SevenNet-0 (machine-learned potential) run on Pt4Zn3Al (I4/mmm) finished: ΔHf = -0.67 eV atom⁻¹
MACE-MPA-0 (machine-learned potential) run on IrPtGe2Si2 (R-3m), +2.4% biaxial strain in the (0001) plane finished: atomic volume = 17.3 Å³/atom
DFT-r2SCAN run on RhNi2Cu5 (C2/m) finished: ΔHf = 0.06 eV atom⁻¹
DFT-PBEsol run on Li3SbS3 (R-3), +1% biaxial strain in the (0001) plane finished: conduction-band effective mass = 0.79 m0
DFT-PBEsol run on Ru3Ni (Pmm2) finished: speed of sound (shear waves, polycrystal) = 3.591 km/s, θD^el = 511.6 K
HSEsol run on VZn5Ag2 (I4/mmm), on the lattice of VAu5Ag2 finished: density of electronic states g(E) within roughly 0.2 eV on either side of the Fermi level = 0.325 states/eV per atom, near-EF spin polarization = -28.19 %, highest spin moment of any atom = 2.200 μB
HSE06+BSE run on LaAsO4 (I4_1/amd) (remark: doubtful) finished: electron–hole binding energy of the lowest direct excitonic state = 0.888 eV, RI at 589 nm (incl. excitons) = 1.899
r2SCAN+D3(BJ) run on Zr2S3Se (Pm) finished: mean Zr-site bond distance (CN = 6) = 2.594 Å
DFT-PBEsol run on TaPtSi (Pnma), +1.5% biaxial strain in the (001) plane finished: density of electronic states g(E) within roughly 0.4 eV on either side of the Fermi level = 0.513 states/eV per atom, energy relative to the unstrained structure = 7.461 meV per atom, mean in-plane stress σ∥ (positive = tensile) = 5.323 GPa
GFN1-xTB (tight binding) run on Ge7Si5 (Pm) finished: atomic volume = 23.3 Å³/atom
DFT-PBEsol run on Mo2AlCo5 (Amm2) finished: atomic volume = 11.6 Å³/atom
DFT-HSE06 run on MgS (R3m) finished: conduction-band effective mass = 0.27 m0
r2SCAN+rVV10 run on AsSeBr (P3m1) finished: ΔHf = -0.39 eV atom⁻¹
PBE0 run on Mg2Hg2SSe3 (R3m) finished: calculated bandgap energy = 1.52 eV
r2SCAN+SOC run on Zr2InN (P6_3/mmc), +1% uniaxial strain along [0001] finished: density of electronic states g(E) within roughly 0.2 eV on either side of the Fermi level = 0.403 states/eV per atom, energy relative to the unstrained structure = 0.946 meV per atom, uniaxial stress (+ tensile, − compressive) = 1.728 GPa
LAK run on V2AlC MAX phase (P6_3/mmc), +2.25% biaxial strain in the (10-10) plane finished: density of electronic states g(E) within roughly 0.2 eV on either side of the Fermi level = 0.548 states/eV per atom
DFT-PBEsol run on Al3S4 (C2/m) (remark: without LO-TO splitting) finished: highest Γ-point phonon frequency = 453 1/cm
rVV10 run on C8H24Cl2AgN4O8 (P-1) finished: ΔHf = -0.19 eV atom⁻¹
optPBE-vdW run on BaCeCo2O6 (P4/mmm) (remark: doubtful) finished: highest spin moment of any atom = 0.743 μB
rev-vdW-DF2 run on C4H9N7 (P2_1/m), at 2 GPa finished: calculated direct gap Eg,dir = 4.754 eV
rSCAN run on L10 MnPd (P4/mmm) (remark: doubtful: it includes the strain energy of another functional's geometry) finished: ΔHf = -0.52 eV atom⁻¹
MACE-MPA-0 (machine-learned potential) run on Ga4AlAs5 (I-4), +1.5% biaxial strain in the (001) plane, other dimensions held (remark: without LO-TO splitting) finished: highest Γ-point phonon frequency = 311 1/cm
DD-PBE0 run on CaHfO3 (P6_3/mmc) finished: calculated direct gap Eg,dir = 5.811 eV
DFT-r2SCAN run on Cu3Ge (Pm-3m), +1.5% shear strain between [001] and [110] finished: density of electronic states g(E) within roughly 0.2 eV on either side of the Fermi level = 0.296 states/eV per atom, average electron speed at the Fermi level = 10.34 10⁵ m/s, energy relative to the unstrained structure = 0.610 meV per atom, shear stress component = 1.045 GPa
DFT-r2SCAN run on HfZr3O8 (C2/m) (remark: doubtful) finished: conduction-band effective mass = 0.81 m0
DFT-PBEsol run on 3C-SiC (F-43m), +2% biaxial strain in the (111) plane finished: conduction-band effective mass = 0.29 m0; vs experimental value: unstrained SiC (zincblende, F-43m): electron mass = 0.31 m_e
SCAN run on ZrAuIn (P-43m) finished: density of electronic states g(E) within roughly 0.4 eV on either side of the Fermi level = 0.697 states/eV per atom
HSE06+D3 run on InGa2TeSe2 (P3m1), at 2 GPa finished: calculated bandgap energy = 0.93 eV
WC run on CaYIr2Ga (Imm2) finished: density of electronic states g(E) within roughly 0.2 eV on either side of the Fermi level = 0.543 states/eV per atom
WC run on HfFe2 (Fd-3m) finished: magnetization M = 0.98 μ_B/atom; vs experimental value: saturation moment per atom = 0.973 μB (MgCu2 type)
DFT-HSE06 run on KAgO2 (Pmmm), -2% biaxial strain in the (001) plane finished: calculated bandgap energy = 2.40 eV
r2SCAN+D3(BJ) run on LiAg2PCl6 (R3), -2% biaxial strain in the (0001) plane finished: atomic volume = 30.8 Å³/atom